Simulation summary

1. ZnTe (P6422), -2.4% uniaxial strain along [1-100], other dimensions held: PBEsol+D3(BJ) calculated bandgap 0.56 eV; vs measured: unstrained ZnTe (F-43m): band gap = 2.26 eV (298 K)
2. PdAgCu (P3m1): EAM (force field) G_Hill 38.54 GPa, modulus of elasticity (Hill average) 106.0 GPa, elastic constant C11 209.8 GPa, elastic constant C12 116.9 GPa, elastic constant C13 99.26 GPa, elastic constant C33 217.2 GPa
3. Cs3LaSc2S6 (Cm): PBEsol S-wave velocity of the polycrystalline material 2.385 km s⁻¹, θD from elastic constants 263.4 K
4. MgZrN2 (I4_1/amd), under biaxial strain of -3% in the (001) plane: GLLB-SC calculated bandgap 2.17 eV